intermetallic Ag3Cu3Sn2 [Pm]
functional: DFT (PBEsol)
electronic density of states near the Fermi level (within about 0.4 eV): 0.242 states/eV per atom

P2SeS2 [Cm]
functional: PBE+D3(BJ)
remark: doubtful
electronic density of states near the Fermi level (within about 0.4 eV): 0.103 states/eV per atom

strontium titanium ruthenium oxide (Sr2TiRuO6) [I4/m], F_O (6-fold site), 16.7% F
functional: LAK
remark: doubtful
electronic density of states near the Fermi level (within about 0.4 eV): 0.129 states/eV per atom
degree of spin polarisation around EF: -88.73 %

Sn2GeSi [R3m], Sb_Sn (next to 1 Si and 3 Sn), 1 in 14
functional: DFT (PBE)
electronic density of states near the Fermi level (within about 0.4 eV): 0.223 states/eV per atom

AgCuAs2S2 [Pmn2_1]
functional: DFT (PBE)
electronic density of states near the Fermi level (within about 0.4 eV): 0.097 states/eV per atom

Si2CGe [P3m1], C_Si⁰ (3-fold site), 36-atom cell
functional: DFT (PBEsol)
electronic density of states near the Fermi level (within about 0.4 eV): 0.241 states/eV per atom

zirconium titanium nitride (ZrTiN) [Pmn2_1]
functional: DFT-LDA
electronic density of states near the Fermi level (within about 0.4 eV): 0.547 states/eV per atom

TiMoS2Se2 [P3m1], V_S⁰ (next to 3 Ti), 24-atom cell
functional: DFT-LDA
electronic density of states near the Fermi level (within about 0.4 eV): 0.271 states/eV per atom